Calculated properties

1. Cs2AgScF6 (space group Fm-3m): r2SCAN meta-GGA mean Bader basin volume (Cs) 32.2 Å³, mean Bader basin volume (Ag) 19.1 Å³, mean Bader basin volume (Sc) 8.1 Å³, mean Bader basin volume (F) 14.8 Å³
2. Sc4MgRu5 (space group P4/mmm): r2SCAN meta-GGA mean Bader basin volume (Sc) 9.9 Å³, mean Bader basin volume (Mg) 5.2 Å³, mean Bader basin volume (Ru) 23.1 Å³
3. CdZnSe2 (space group Pmn21): r²SCAN+rVV10 mean Bader basin volume (Cd) 21.3 Å³, mean Bader basin volume (Zn) 14.9 Å³, mean Bader basin volume (Se) 32.3 Å³
4. La3U2Tc4 (space group C2/m): r2SCAN meta-GGA mean Bader basin volume (La) 25.0 Å³, mean Bader basin volume (U) 24.5 Å³, mean Bader basin volume (Tc) 23.6 Å³
5. La10Se19 (space group P42/n): r²SCAN+rVV10 mean Bader basin volume (La) 21.1 Å³, mean Bader basin volume (Se) 29.2 Å³
6. BaSrCa2Ag4 (space group R-3m): r2SCAN meta-GGA mean Bader basin volume (Ba) 28.0 Å³, mean Bader basin volume (Sr) 20.4 Å³, mean Bader basin volume (Ca) 16.8 Å³, mean Bader basin volume (Ag) 36.8 Å³
7. La5CoAl2 (space group Pbam): r2SCAN meta-GGA mean Bader basin volume (La) 27.9 Å³, mean Bader basin volume (Co) 27.8 Å³, mean Bader basin volume (Al) 35.9 Å³
8. Sr3CrSn2O9 (space group C2/m): r²SCAN+U mean Bader basin volume (Sr) 16.1 Å³, mean Bader basin volume (Cr) 6.7 Å³, mean Bader basin volume (Sn) 9.1 Å³, mean Bader basin volume (O) 12.9 Å³
9. Cu5P (space group C2/m): r2SCAN meta-GGA mean Bader basin volume (Cu) 11.0 Å³, mean Bader basin volume (P) 15.0 Å³
10. Ti4CP2N (space group P-3m1): r2SCAN meta-GGA mean Bader basin volume (Ti) 8.7 Å³, mean Bader basin volume (C) 13.5 Å³, mean Bader basin volume (P) 19.3 Å³, mean Bader basin volume (N) 12.2 Å³
11. In2SnGeBr6 (space group P4mm): r²SCAN+rVV10 mean Bader basin volume (In) 39.3 Å³, mean Bader basin volume (Sn) 21.7 Å³, mean Bader basin volume (Ge) 17.4 Å³, mean Bader basin volume (Br) 39.6 Å³
12. Ni9InAl2 (space group P4/mmm): r2SCAN meta-GGA mean Bader basin volume (Ni) 12.7 Å³, mean Bader basin volume (In) 13.8 Å³, mean Bader basin volume (Al) 5.1 Å³
13. scandium sesquiselenide (space group C2/c): r2SCAN meta-GGA mean Bader basin volume (Sc) 10.7 Å³, mean Bader basin volume (Se) 33.2 Å³
14. Rb3K2TlCl6 (space group C2/m): r²SCAN+rVV10 mean Bader basin volume (Rb) 28.4 Å³, mean Bader basin volume (K) 21.8 Å³, mean Bader basin volume (Tl) 32.9 Å³, mean Bader basin volume (Cl) 38.4 Å³
15. Ti3RhPd2 (space group Pmmm): r2SCAN meta-GGA mean Bader basin volume (Ti) 10.4 Å³, mean Bader basin volume (Rh) 19.8 Å³, mean Bader basin volume (Pd) 20.1 Å³
16. HfNbMnCo (space group F-43m): r2SCAN meta-GGA mean Bader basin volume (Hf) 13.4 Å³, mean Bader basin volume (Nb) 15.2 Å³, mean Bader basin volume (Mn) 15.9 Å³, mean Bader basin volume (Co) 15.4 Å³
17. CuSbBO5 (space group C2/c): r²SCAN+U mean Bader basin volume (Cu) 10.8 Å³, mean Bader basin volume (Sb) 8.6 Å³, mean Bader basin volume (B) 1.2 Å³, mean Bader basin volume (O) 12.5 Å³
18. TlCu2RuCl8 (space group P-1): r²SCAN+U+rVV10 mean Bader basin volume (Tl) 30.8 Å³, mean Bader basin volume (Cu) 13.2 Å³, mean Bader basin volume (Ru) 12.5 Å³, mean Bader basin volume (Cl) 26.9 Å³
19. LaCuGeF (space group P4/nmm): r2SCAN meta-GGA mean Bader basin volume (La) 20.4 Å³, mean Bader basin volume (Cu) 14.2 Å³, mean Bader basin volume (Ge) 22.9 Å³, mean Bader basin volume (F) 13.2 Å³
20. Ag3Br4 (space group I41/amd): r²SCAN+rVV10 mean Bader basin volume (Ag) 20.7 Å³, mean Bader basin volume (Br) 32.0 Å³
21. Na2SrHgSb2 (space group Pmc21): r²SCAN+rVV10 mean Bader basin volume (Na) 11.0 Å³, mean Bader basin volume (Sr) 20.6 Å³, mean Bader basin volume (Hg) 30.8 Å³, mean Bader basin volume (Sb) 50.2 Å³
22. EuPd2Si2 (space group I4/mmm): r2SCAN meta-GGA mean Bader basin volume (Eu) 18.1 Å³, mean Bader basin volume (Pd) 19.2 Å³, mean Bader basin volume (Si) 16.2 Å³
23. Sc2ZrNbO (space group P4/mmm): r2SCAN meta-GGA mean Bader basin volume (Sc) 12.1 Å³, mean Bader basin volume (Zr) 18.9 Å³, mean Bader basin volume (Nb) 33.1 Å³, mean Bader basin volume (O) 11.1 Å³
24. pucherite (bismuth vanadium tetraoxide): r2SCAN meta-GGA mean Bader basin volume (Bi) 16.9 Å³, mean Bader basin volume (V) 7.0 Å³, mean Bader basin volume (O) 14.0 Å³
25. Sc9ZrIn2 (space group P4/mmm): r2SCAN meta-GGA mean Bader basin volume (Sc) 17.4 Å³, mean Bader basin volume (Zr) 43.6 Å³, mean Bader basin volume (In) 40.6 Å³
26. AgAu6Ge (space group P4/mmm): r2SCAN meta-GGA mean Bader basin volume (Ag) 15.2 Å³, mean Bader basin volume (Au) 18.4 Å³, mean Bader basin volume (Ge) 15.3 Å³
27. YAlGe2 (space group I4/mmm): r2SCAN meta-GGA mean Bader basin volume (Y) 16.0 Å³, mean Bader basin volume (Al) 9.3 Å³, mean Bader basin volume (Ge) 27.8 Å³
28. Cr2MnGaN (space group Pmm2): r2SCAN meta-GGA mean Bader basin volume (Cr) 11.5 Å³, mean Bader basin volume (Mn) 11.5 Å³, mean Bader basin volume (Ga) 18.5 Å³, mean Bader basin volume (N) 9.7 Å³
29. NaSrI2Br (space group P21/m): r²SCAN+rVV10 mean Bader basin volume (Na) 10.2 Å³, mean Bader basin volume (Sr) 20.1 Å³, mean Bader basin volume (I) 56.1 Å³, mean Bader basin volume (Br) 45.0 Å³
30. Tb3Co11B4 (space group P6/mmm): r2SCAN meta-GGA mean Bader basin volume (Tb) 15.0 Å³, mean Bader basin volume (Co) 12.2 Å³, mean Bader basin volume (B) 8.3 Å³
31. Ta6Nb5Rh (space group Immm): r2SCAN meta-GGA mean Bader basin volume (Ta) 17.7 Å³, mean Bader basin volume (Nb) 16.8 Å³, mean Bader basin volume (Rh) 20.5 Å³
32. La4Co2Cu (space group Cmcm): r2SCAN meta-GGA mean Bader basin volume (La) 26.7 Å³, mean Bader basin volume (Co) 23.8 Å³, mean Bader basin volume (Cu) 29.6 Å³